## hexagonal Fe3Sn
r2SCAN+rVV10 results
E_f: 0.05 eV per atom

## monoclinic Ca4Al2Si2O11 (space group No. 5)
r2SCAN+rVV10 results
E_f: -3.35 eV per atom

## In8SiO14 (space group Pmc21)
r2SCAN results
E_f: -1.78 eV per atom

## monoclinic Bi3O2S3 (space group No. 12)
r2SCAN+rVV10 results
E_f: -0.84 eV per atom

## MgCd2Se2S (space group Cmc21)
r2SCAN+rVV10 results
E_f: -1.01 eV per atom

## monoclinic AgInTeSe (space group No. 9)
r2SCAN+rVV10 results
E_f: -0.41 eV per atom

## trigonal ordered Cd0.25Zn0.75O (space group No. 156)
r2SCAN results
E_f: -1.48 eV per atom

## monoclinic AgSbSiO5 (space group No. 15)
r2SCAN0 results
E_f: -1.87 eV per atom

## orthorhombic BaW2O6 (space group No. 51)
HSE06 results
E_f: -2.33 eV per atom

## orthorhombic Ti3Sn7O20 (space group No. 65)
r2SCAN results
E_f: -2.28 eV per atom

## tetragonal Ta2Ge (space group No. 140)
r2SCAN results
E_f: -0.33 eV per atom

## Li2TaN2F (space group Pmmn)
optB86b-vdW results
E_f: -1.83 eV per atom

## orthorhombic ScFe6Ga6 (space group No. 71)
r2SCAN results
E_f: -0.28 eV per atom

## monoclinic monocalcium gallate
r2SCANh results
E_f: -2.47 eV per atom

## monoclinic AsN9 (space group No. 14)
HSE06+D3 results
E_f: 0.71 eV per atom

## tetragonal YPdAu2 (space group No. 123)
r2SCAN results
E_f: -0.69 eV per atom

## monoclinic Tl3Ca4O9 (space group No. 12)
r2SCAN results
E_f: -1.94 eV per atom

## LaCuOS (space group P4/nmm)
HSE06 results
E_f: -2.22 eV per atom

## orthorhombic Ga4SnO7 (space group No. 31)
r2SCAN results
E_f: -1.88 eV per atom

## rhombohedral La3Cu2 (space group No. 148)
r2SCAN results
E_f: -0.09 eV per atom

## tetragonal MnPt3 (space group No. 139)
r2SCAN results
E_f: -0.44 eV per atom

## orthorhombic Cs3OsO4 (space group No. 62)
r2SCAN results
E_f: -1.50 eV per atom

## trigonal GdGaCl (space group No. 164)
r2SCAN+rVV10 results
E_f: -1.61 eV per atom

## orthorhombic NaErTi2O6 (space group No. 26)
r2SCAN+rVV10 results
E_f: -3.43 eV per atom